First-principles data

compound & case & functional & remark & result \\
\hline
zircon (ZrSiO4) & P–La defect pair (P_Si–La_Zr), charge 0, atom: O with 1 P at 1.55 Å and 2 Zr at 2.22 to 2.31 Å, 1.5 Å from the defect & HSE06 ΔSCF on r2SCAN geometries & such values missed their lab check & ΔEB(O 1s) relative to the perfect crystal 1.08 eV \\
amorphous InGaZnO4 capped with amorphous Al2O3 & O atom (bonded to 1 H at 1.00 Å and 3 Ga at 1.95 to 2.12 Å; bonded to the added H; 4.1 Å into the amorphous InGaZnO4 from the interface) at N on O's site with added H (charge +6; 3.7 Å into the amorphous InGaZnO4 from the interface) in a stack & PBEsol ΔSCF on HSE06 geometries & atoms' shifts narrowly missed their lab check; one small model of the interface; includes a wider rearrangement of the stack; an unsure alignment; atoms move off their sites & O 1s binding energy shift relative to the average inside the defect-free amorphous InGaZnO4 3.17 eV; initial-state (IS) core-level shift ΔEIS of O 1s, with the mean binding energy inside the defect-free amorphous InGaZnO4 taken as zero 2.44 eV; ΔBE(O 1s), final-state component, w.r.t. avg. BE inside defect-free a-InGaZnO4 0.73 eV \\
amorphous In3GaZn2O8 capped with amorphous Al2O3 & O atom (bonded to 3 Al at 1.76 to 1.90 Å; 3.4 Å from the defect's centre; 3.4 Å into the amorphous Al2O3 from the interface) at an O vacancy (charge 0; 2.1 Å into the amorphous Al2O3 from the interface) in a stack & r2SCAN ΔSCF on HSE06 geometries & atoms' shifts narrowly missed their lab check; one small model of the interface & ΔEB(O 1s) relative to the same atom in the defect-free system -0.03 eV \\
amorphous Hf0.5Zr0.5O2 on amorphous SiO2 & O atom (bonded to 1 Zr at 2.05 Å and 2 Hf at 2.11 to 2.13 Å; 5.1 Å from the defect's centre; 2.8 Å into the amorphous Hf0.5Zr0.5O2 from the interface) at an O vacancy (charge 0; 5.6 Å into the amorphous Hf0.5Zr0.5O2 from the interface) in a stack & HSE06 ΔSCF & atoms' shifts narrowly missed their lab check; one small model of the interface; includes a wider rearrangement of the stack & O 1s binding energy shift relative to the average inside the defect-free amorphous Hf0.5Zr0.5O2 -0.03 eV \\